Computed values

Crystal  Symmetry  expt.  Theory  Remark  E_form [eV/atom]
CdSnO3  C2/m  -  DFT-LDA  -  -1.66
ZrSi3Ge4  P3m1  -  DFT (PBEsol)  -  0.21
ZrSi5C6  P31m  -  PET-OMAD-S+D3(BJ) (machine-learned potential)  -  -0.19
ThOs2Ge2  I4/mmm  -  DFT-LDA  -  -0.47
6H-SiC  P63mc  formation enthalpy -65.2 kJ/mol (6H, 298 K)  PET-MAD-S 1.6 (machine-learned potential)  doubtful: it includes the strain energy of another functional's geometry  -0.34
MgY2C2  P-6m2  -  DFT (PBEsol)  -  0.20
ordered HfS0.75Se0.75Te0.5  Pm  -  PET-OMat-S (machine-learned potential)  doubtful: it includes the strain energy of another functional's geometry  -1.28
InBAlN3  P3m1  -  PET-OMat-S (machine-learned potential)  -  -0.38
Ta2SnTiO8  I-42m  -  DFT (PBE)  -  -2.40
NbZr2Al3N6  P3m1  -  DFT (PBE)  -  -1.19
HfTaNb2N4  C2/m  -  PET-OMat-S (machine-learned potential)  -  -1.19
SnSi7C5Ge3  Pm  -  PET-OMat-S (machine-learned potential)  -  0.43